Crystal  Case  Method  Remark  Result
isolated neutral Si–Ru atom pair  lowest-lying electronic state obtained  scalar-relativistic r2SCAN  -  energy of the highest occupied orbital at an internuclear distance of 1.1 Å -4.00 eV; energy of the highest occupied orbital at an internuclear distance of 1.2 Å -4.19 eV; energy of the highest occupied orbital at an internuclear distance of 1.3 Å -3.56 eV; energy of the highest occupied orbital at an internuclear distance of 1.4 Å -3.21 eV; energy of the highest occupied orbital at an internuclear distance of 1.5 Å -4.14 eV; energy of the highest occupied orbital at an internuclear distance of 1.6 Å -4.30 eV
amorphous-phase AlN  reaction Al-N + H2 → Al-H + H-N of one molecule with one Al-N bond, for the bond that gave the lowest TS in the search  r2SCAN on r2SCAN+rVV10 geometries  barely checked against measurements; a learned potential made the glass; probably about 0.2 eV too low, to judge by coupled cluster on molecules; the search is unsure in glasses with a metal; the molecule may have easier ways to react  energy barrier relative to the most stable pre-reaction complex at the bond 0.31 eV